DFT results

[r²SCAN] CoAuTe2 (cobalt gold telluride) (No. 166): absorption cross section per unit volume of a small sphere in water from 400 to 700 nm = 11 μm²/μm³, absorption cross section per unit volume of a small sphere in water from 700 to 1350 nm = 3.2 μm²/μm³
[r²SCAN] intermetallic Ca2YPd3 (No. 65): avg. Bader vol. (Ca) = 13.7 Å³, avg. Bader vol. (Y) = 15.2 Å³, avg. Bader vol. (Pd) = 28.9 Å³
[r2SCAN+rVV10] AuAlTe2 (P42/m): second-order elastic constant C11 = 20.5 GPa, second-order elastic constant C12 = 14.4 GPa, second-order elastic constant C13 = 6.2 GPa, second-order elastic constant C33 = 38.8 GPa, second-order elastic constant C44 = 4.3 GPa, second-order elastic constant C66 = 14.6 GPa
[r2SCAN+U+rVV10 shifted to the HSE06 gap] Al2TiI6Br2 (C2/m): index of refraction at 589 nm for light polarized 18° from the c-axis = 2.00, refractive index for 589 nm light polarised parallel to the b-axis = 2.01, 589 nm refractive index along an indicatrix axis inclined at 12° to a = 2.07